DFT results

hydrogen interstitial in low-density a-InGaZnO4 with a density of 5.53 g cm⁻³, 168-atom sample no. 4
functional: DFT-HSE06
remark: a learned potential made the glass; the activation energy is too high, to judge by measurements; corrected for the glass's own relaxation
long-range migration barrier from the lowest-energy site, charge state +1: 1.33 eV